PBEsol ΔSCF on r2SCAN+rVV10 geometries run on clean Mo(110) surface, I atom (bonded to 3 Mo of the surface) of reacted HI (split into I (on Mo) and H (on Mo)), coverage 0.89 per nm² (remark: not checked against measurements; other products may be lower) finished: core-level I 3d5/2 binding-energy shift (relative to I bonded to H in gaseous HI, after adding the adsorbate-free surface's work function) = -2.62 eV
PBEsol ΔSCF on r2SCAN+rVV10 geometries run on HfO₂(1̄11) (monoclinic, hydroxylated, 2.3 terminal OH nm⁻² + 2.3 bridging OH nm⁻²), I atom (in HHfI2O; bonded to Hf) of the adsorbed product of the step O-HfI3* + H2O → O-HfI2(OH)* + HI (earlier: HfI4 binds at O-H and loses I as HI), coverage 0.76 per nm² (remark: not checked against measurements; the product may have lower forms) finished: core-level I 3d5/2 binding-energy shift (relative to I bonded to Hf in gaseous HfI4) = -1.91 eV